DFT results

MACE-MPA-0 (machine-learned potential) predicts that MgYZnGe₂ (space group P3m1, no. 156) has an elastic stiffness constant C44 of 32.62 GPa, a Hill-averaged Poisson ratio of 0.279, a longitudinal acoustic velocity (polycrystalline average) of 4.881 km s⁻¹, a vt (polycrystal) of 2.702 km s⁻¹ and a Debye temperature derived from elastic moduli of 319.1 K.
r2SCAN predicts that Zn₂Cd₄SeTe₅ (space group P3m1, no. 156) (-1.5% isotropic strain within the (0001) plane) has a lowest Γ-point phonon frequency excluding acoustic modes (imaginary reported as negative) of 19.99 cm-1.
r2SCAN+rVV10 predicts that TlNbOBr₄ (space group C2, no. 5) (pressure: 4 GPa) has a volume per atom of 23.9 Å³ per atom.
WC gives ordered Ge₀.₅Sn₀.₅O₂ (space group P2₁/c, no. 14) (remark: doubtful: it includes the strain energy of another functional's geometry) an E_f of -1.58 eV/atom.
r2SCAN predicts that RhNi₂Sn (space group P4/mmm, no. 123) (remark: without LO-TO splitting) has a highest phonon wavenumber at q = 0 (without LO–TO splitting) of 250 cm-1.
PBEsol gives MgZrCuAg (space group F4̄3m, no. 216) a bulk modulus K of 107 GPa.
TASK predicts that Li₂ScRhO₄ (space group P2/m, no. 10) (remark: doubtful) has an electron band mass of 1.61 m₀.
r2SCAN gives PbSnO₃ (space group R3̄, no. 148) a lowest Γ-point phonon frequency excluding acoustic modes (imaginary reported as negative) of 85.98 cm-1, an average ε∞ of 4.204, a static refractive index n(0) averaged over directions of 2.050 and a birefringence (ne − no) of -0.097.
r2SCAN gives CaZn₂As₂ (space group P3̄m1, no. 164) an electron band mass of 0.20 m₀.
PBEsol predicts that TiFe₂Co₂Au (space group Imm2, no. 44) (+1% isotropic strain within the (001) plane) (remark: doubtful) has a net magnetization of 1.00 μB per atom.
PET-OMAD-S (machine-learned potential) gives Cu3In (space group Pm-3m) a lowest Γ-point phonon frequency excluding acoustic modes (imaginary reported as negative) of 114.3 cm-1.
PBEsol gives K₃RbBeAs₂ (space group R3m, no. 160) an E_f of -0.38 eV/atom.